Simulation summary

compound & symmetry & theory & mean Bader charge (Eu) [e] & mean Bader charge (Hf) [e] & mean Bader charge (Rh) [e] \\
\hline
EuHfRh2 & P4/mmm & r²SCAN & 1.14 & 1.68 & -1.41 \\